DFT results

We ran ωB97M-V/SMD//B3LYP-D4 on the second intermediate in the aqueous cleavage of the Si-F bond of Si(OH)3-F by water (6 further explicit waters, in pure water, associative path; at this point: adduct) and found that its WBI of the Si–F bond to the leaving group is 0.43, its IAO-derived charge of the silicon center is 1.91 e and its net atomic charge of the leaving F from IAO population analysis is -0.64 e.